Al3Cu7Ag2 [Imm2, #44], neutral Ag-on-Al antisite (next to 2 Ag and 10 Cu), 36-atom cell, from the pure elements | GGA-PBEsol | energy of formation: 1.08 eV
beta-InSe [P63/mmc], Sr substituting for In, 1 in 16 | DFT-LDA | total spin magnetic moment of the cell: 0.957 μB | highest spin moment of any atom: 0.094 μB
Ba5V5O14 [P-3m1], C substituting for O (2-fold site), 1 in 14 | r²SCAN | a: 5.772 angstrom | c-axis lattice parameter: 12.09 angstrom | mean shortest interatomic distance from the doping site: 1.692 angstrom | change in cell volume per atom: 0.458 %
Cu2UP2(11-20) surface [P-3m1, #164], 7.7 Å film | HSE (remark: doubtful) | E_vac − E_CBM: 3.58 eV
AgScF4(010) surface [P21/c, #14], 5.2 Å film | HISS | calculated min. direct gap: 6.171 eV
FeMnS2 [P-4m2, #115], ultrathin sheet, 1 layer | HSEsol | calculated E_g: 0.00 eV
ordered ScIn0.8Ga0.2(110) surface [P4/mmm, #123], 9.0 Å film | GGA-PBEsol | workfunction: 3.81 eV
ZnBa2(101) surface [I4/mcm, #140], 11.0 Å film | GGA-PBEsol | workfunction: 2.48 eV